- dimerized Si(100) (2×1) carrying 1.7 Br atoms/nm² on former H sites of an adlayer of one H per dimer atom, recoil ejection of SiBr from the surface, kick along the outward normal to the group SiBr as a whole, which has 3 Si-Si bonds to the surface and whose Si lies 2.08 Å below the highest atom, 1.18 nm² cell at 0 K: r²SCAN+rVV10 on r²SCAN geometries (remark: the same calculation in r2SCAN missed its lab check on differences between elements' cohesive energies) energy cost of removing a neutral SiBr group with both fragment and surface held rigid 6.65 eV
- m-HfO2(-111) fluorinated to 18.3 F atoms/nm², recoil ejection of HfF from the surface, kick along the outward normal to the group HfF as a whole with ligands that it shared with its neighbours, which has 4 Hf-O, 3 Hf-F and 1 F-Hf bonds to the surface and whose Hf lies 2.72 Å below the highest atom, 1.31 nm² cell at 0 K: r²SCAN+rVV10 on r²SCAN geometries (remark: not checked against measurements) energy cost of removing a neutral HfF group with both fragment and surface held rigid 20.20 eV
- initially bare W(110), then modified (added F: 7.1 per nm²), recoil ejection of W from the surface, kick along the outward normal to the W atom, which has 10 W-W and 2 W-F bonds to the surface and lies 1.55 Å below the highest atom, 0.85 nm² cell at 0 K: r²SCAN+rVV10 on r²SCAN geometries (remark: the same calculation in r2SCAN missed its lab check on differences between elements' cohesive energies; the free atom's calculated spin isn't the real one's) energy cost of removing a neutral tungsten atom with all atomic positions fixed 10.12 eV